When Mo4Cr3WMn4Si4 [P-43m, no. 215] is calculated with PBEsol, the average DOS within approximately ±0.4 eV of the Fermi level is 0.933 states/eV per atom.
When Ca3La6BC2Ga3 [C2/m, no. 12] is calculated with r2SCAN, the average DOS within approximately ±0.4 eV of the Fermi level is 0.886 states/eV per atom.
When Rb2MnFeC6N6 [Fm-3m, no. 225] is calculated with optB86b-vdW+SOC, the average DOS within approximately ±0.4 eV of the Fermi level is 0.267 states/eV per atom, the maximum local spin moment is 0.871 Bohr magnetons and the magnitude of the largest atomic orbital magnetic moment is 0.070 Bohr magnetons.
When V10Cr [C2/m, no. 12] is calculated with r2SCAN, the average DOS within approximately ±0.4 eV of the Fermi level is 1.478 states/eV per atom, the VRH shear modulus G is 28.13 GPa, the Hill-averaged Young's modulus is 80.61 GPa, the Poisson's ratio from the Hill-averaged bulk and shear moduli is 0.433, the polycrystalline longitudinal elastic wave velocity vl is 6.040 km s⁻¹ and the transverse elastic wave velocity in the polycrystal is 2.082 km s⁻¹.